First-principles data

With transition-state theory on optB88-vdW//r2SCAN+rVV10, we obtain for the reaction O-H* + MoO2Cl2 → O-MoO2Cl* + HCl at a full inhibitor layer of bis(dimethylamino)dimethylsilane (bound by SiMe2(NMe2)2 + H* → SiC4H12N* + C2H7N; 1.7 per nm²) on amorphous HfO2 with 6.7 OH/nm² (1.19 nm² supercell, gas pressure 10 Pa) (remark: not checked against measurements; a structure isn't fully relaxed; from a constrained structure, not a true saddle; one patch of a glass that a learned potential made; with estimated vibrations) an Arrhenius activation energy at 400 °C, relative to the adsorbed state of 0.76 eV, a decadic logarithm of the rate coefficient in s⁻¹ for reaction out of the adsorbed state at 400 °C of 7.5, a log10 of the reverse rate constant in s⁻¹ at 400 °C of 12.4 and a log10 of the reactive uptake coefficient at 400 °C of 0.0.
Calculations on the reaction [C6H6N]* + Ta(NtBu)(NMe2)3 → NMe2* + [C6H6N]Ta(NtBu)(NMe2)2 (Ta(NtBu)(NMe2)3 = (tert-butylimido)tris(dimethylamido)tantalum) at a full inhibitor layer of aniline (bound by aniline → C6H6N* + ½ H2; 5.4 per nm²) on Cu (111), bare (1.48 nm² supercell, gas pressure 10 Pa) with transition-state theory on r2SCAN+rVV10 (remark: not checked against measurements; a surface atom is drawn up, over an unknown barrier; an inhibitor lifts off the surface, over an unknown barrier; from a constrained structure, not a true saddle; the products lie above the transition state; with estimated vibrations) yield an Arrhenius activation energy at 250 °C, relative to the adsorbed state of 1.97 eV, a log10 of the prefactor of the reaction from the adsorbed state in s⁻¹ at 250 °C of 11.1, a decadic logarithm of the rate coefficient in s⁻¹ for reaction out of the adsorbed state at 250 °C of -7.9, a log10 of the reverse rate constant in s⁻¹ at 250 °C of 8.2 and a log10 of the reactive uptake coefficient at 250 °C of -23.2.
With transition-state theory on r2SCAN+rVV10, we obtain for the reaction [C4H9S]* + ZnEt2 → Et* + [C4H9S]ZnEt (ZnEt2 = diethylzinc) at a full inhibitor layer of butanethiol (bound by BuSH → C4H9S* + ½ H2; 5.6 per nm²), less one molecule per cell, on pristine TiN(100) (1.78 nm² supercell, gas pressure 10 Pa) (remark: not checked against measurements; the reference layer relaxed to a lower form; with estimated vibrations) an Arrhenius activation energy at 250 °C, relative to the adsorbed state of 0.74 eV, a log10 of the prefactor of the reaction from the adsorbed state in s⁻¹ at 250 °C of 13.3, a decadic logarithm of the rate coefficient in s⁻¹ for reaction out of the adsorbed state at 250 °C of 6.2, a log10 of the reverse rate constant in s⁻¹ at 250 °C of 11.2, an Arrhenius activation energy of the gaseous product's desorption step, 250 °C of 0.89 eV and a log10 of the pre-exponential factor for product desorption in s⁻¹ at 250 °C of 17.4.
With transition-state theory on r2SCAN+rVV10, we obtain for the reaction HfCl4 → HfCl3* + Cl* at a full inhibitor layer of CF3C2H4SH (bound by CF3C2H4SH → C3H4SF3* + ½ H2; 6.1 per nm²) on W (110), bare (1.48 nm² supercell, gas pressure 10 Pa) (remark: not checked against measurements; a higher saddle may lie on the way; an inhibitor lifts off the surface, over an unknown barrier; from a constrained structure, not a true saddle; includes a rearrangement of the surface; the inhibitors move aside, over an unknown barrier; the top may be a constrained point on the way into the layer; with estimated vibrations) an Arrhenius activation energy at 250 °C, relative to the adsorbed state of 2.81 eV, a log10 of the prefactor of the reaction from the adsorbed state in s⁻¹ at 250 °C of 11.3, a decadic logarithm of the rate coefficient in s⁻¹ for reaction out of the adsorbed state at 250 °C of -15.8 and a log10 of the reactive uptake coefficient at 250 °C of -29.9.
Calculations on the reaction MoO2Cl2 → MoO2Cl* + Cl* at a full inhibitor layer of (dimethylamino)trimethylsilane (bound by SiMe3(NMe2) → SiC5H14N* + ½ H2; 2.2 per nm²) on Ru (10-10), bare (0.92 nm² supercell, gas pressure 10 Pa) with transition-state theory on r2SCAN+rVV10 (remark: not checked against measurements; r2SCAN+rVV10's magnetism here may be an artefact; with estimated vibrations) yield an Arrhenius activation energy at 400 °C, relative to the adsorbed state of 0.34 eV, a log10 of the prefactor of the reaction from the adsorbed state in s⁻¹ at 400 °C of 13.2, a decadic logarithm of the rate coefficient in s⁻¹ for reaction out of the adsorbed state at 400 °C of 10.7, a log10 of the reverse rate constant in s⁻¹ at 400 °C of 10.6 and a log10 of the site-normalised forward rate (s⁻¹) at 400 °C, reverse step neglected of 4.2.
Calculations on the reaction O-H* + AlHMe2 → O-AlHMe* + CH4 (AlHMe2 = hydridodimethylaluminium) at a full inhibitor layer of (dimethylamino)trimethylsilane (bound by SiMe3(NMe2) + H* → SiC3H9* + C2H7N; 2.8 per nm²) on amorphous SiO2 with 4.1 OH per nm² (1.45 nm² cell, gas at 10 Pa) with transition-state theory on ωB97M-V//r2SCAN+rVV10 (remark: not checked against measurements; one patch of a glass that a learned potential made; the slab has a lower form; with estimated vibrations) yield an Arrhenius activation energy at 250 °C, relative to the adsorbed state of 0.99 eV, a decadic logarithm of the rate coefficient in s⁻¹ for reaction out of the adsorbed state at 250 °C of 3.7, a log10 of the reverse rate constant in s⁻¹ at 250 °C of -9.6 and a log10 of the reactive uptake coefficient at 250 °C of -7.4.